{"compound": "TiHf5Zr3", "space_group": "P-62m, No. 189", "method": "DFT-r2SCAN", "density [g/cm³]": 10.29, "mean distance to the nearest neighbour [Å]": 2.913, "lattice constant a [Å]": 8.577, "lattice constant c [Å]": 3.074, "mean distance from Zr to its 11 nearest neighbours [Å]": 3.109, "mean distance from Hf to its 11 nearest neighbours [Å]": 3.155}
{"compound": "Y3LuAs2SbBi", "space_group": "Pm", "method": "DFT-r2SCAN", "density [g/cm³]": 7.057, "mean distance to the nearest neighbour [Å]": 2.951, "lattice constant a [Å]": 7.328, "lattice constant b [Å]": 4.230, "lattice constant c [Å]": 7.416, "β of the conventional cell [°]": 109.2}
{"compound": "Pd3Pt3Ge8", "space_group": "P2/m, No. 10", "method": "DFT-PBEsol", "density [g/cm³]": 10.19, "mean distance to the nearest neighbour [Å]": 2.535, "lattice constant a [Å]": 6.830, "lattice constant b [Å]": 3.966, "lattice constant c [Å]": 9.227, "β of the conventional cell [°]": 104.3}
{"compound": "Ag2SeS3", "space_group": "Cc, No. 9", "method": "DFT-HSE06", "density [g/cm³]": 4.657, "mean distance to the nearest neighbour [Å]": 2.301, "lattice constant a [Å]": 6.613, "lattice constant b [Å]": 11.40, "lattice constant c [Å]": 7.967, "β of the conventional cell [°]": 111.9}
{"compound": "BeZn2Te2Se", "space_group": "Cm, No. 8", "method": "DFT-HSE06", "density [g/cm³]": 5.281, "mean distance to the nearest neighbour [Å]": 2.465, "lattice constant a [Å]": 21.49, "lattice constant b [Å]": 4.123, "lattice constant c [Å]": 7.129, "β of the conventional cell [°]": 109.3}
{"compound": "Mo4CoGaSe8", "space_group": "F-43m, No. 216", "method": "DFT-r2SCAN", "density [g/cm³]": 6.688, "mean distance to the nearest neighbour [Å]": 2.354, "lattice constant a [Å]": 10.44, "mean distance from Se to its nearest neighbour [Å]": 2.321}
{"compound": "Sn3Ge2C3", "space_group": "R3m, No. 160", "method": "DFT-r2SCAN", "density [g/cm³]": 6.302, "mean distance to the nearest neighbour [Å]": 2.165, "lattice constant a [Å]": 7.334, "lattice constant c [Å]": 9.118, "mean distance from Ge to its 4 nearest neighbours [Å]": 2.285, "mean distance from C to its 4 nearest neighbours [Å]": 2.209}
{"compound": "Pb2Hf5ZrO14", "space_group": "Pm, No. 6", "method": "DFT-r2SCAN", "density [g/cm³]": 8.475, "mean distance to the nearest neighbour [Å]": 2.034, "lattice constant a [Å]": 6.994, "lattice constant b [Å]": 3.980, "lattice constant c [Å]": 11.52, "β of the conventional cell [°]": 97.62}